Computed values

1. CsSrP (space group P4/nmm): mBEEF E_form -0.88 eV atom⁻¹
2. cubic Ta₆InBi (space group Pm-3): r2SCAN E_form 0.14 eV atom⁻¹
3. BaHgSn (space group P63/mmc): PBEsol E_form -0.65 eV atom⁻¹
4. Ti4HfSiN2 (space group P-6m2): r²SCAN+SOC E_form -1.17 eV atom⁻¹
5. Ta2NbGa2 (space group P4/mbm): SCAN+rVV10 (remark: doubtful: it includes the strain energy of another functional's geometry) E_form -0.39 eV atom⁻¹
6. orthorhombic TiBi₂Sb (space group Cmc2₁): SCAN (remark: doubtful: it includes the strain energy of another functional's geometry) E_form -0.10 eV atom⁻¹
7. hexagonal Hf₂VB₆ (space group P6/mmm): WC E_form -0.90 eV atom⁻¹
8. trigonal LaCuCdAs₂ (space group P3m1): rSCAN (remark: doubtful: it includes the strain energy of another functional's geometry) E_form -0.80 eV atom⁻¹
9. tetragonal Sr₅Mn₅O₁₃ (space group P4/m): PBEsol (remark: not the ground state) E_form -2.34 eV atom⁻¹
10. monoclinic NaLiPb₂S₃ (space group Cm): PBEsol E_form -0.79 eV atom⁻¹
11. Cd5Mg3S7Te (space group Cm): PBEsol E_form -0.86 eV atom⁻¹
12. hexagonal CrNiGe (space group P6₃/mmc): mBEEF (remark: not the ground state; doubtful) E_form -0.24 eV atom⁻¹
13. orthorhombic Sr₂Cr₃Ge₂ (space group Pmma): PBE E_form -0.05 eV atom⁻¹
14. orthorhombic Ga₃AlNP₃ (space group Amm2): PBEsol E_form -0.39 eV atom⁻¹
15. orthorhombic Nb₂FeCo₂ (space group Immm): SevenNet-l3i5 (machine-learned potential) E_form -0.10 eV atom⁻¹
16. rhombohedral Co₃Ga₂Ge₂ (space group R-3m): r2SCAN E_form -0.14 eV atom⁻¹
17. tetragonal CaRhFeGe₂ (space group I-4m2): PET-OMat-S (machine-learned potential) E_form -0.54 eV atom⁻¹
18. rhombohedral YNi₄SnAl₂ (space group R-3m): vdW-DF2 E_form -0.43 eV atom⁻¹
19. MnFePdNi9 (space group P4mm): PBEsol E_form -0.04 eV atom⁻¹
20. MoTe2F (space group R-3m): MS-B86bl (remark: doubtful: it includes the strain energy of another functional's geometry) E_form -0.35 eV atom⁻¹
21. orthorhombic BaAg₂HfSe₄ (space group I222): HSE06 E_form -1.18 eV atom⁻¹
22. orthorhombic PtZn (space group Pmmn): SevenNet-l3i5 (machine-learned potential) E_form -0.46 eV atom⁻¹
23. tetragonal Mn₄FeIr₃ (space group I4/mmm): HSE06 (remark: doubtful: it includes the strain energy of another functional's geometry) E_form -0.06 eV atom⁻¹
24. DySnO (space group P4/nmm): r2SCAN (remark: not the ground state) E_form -2.30 eV atom⁻¹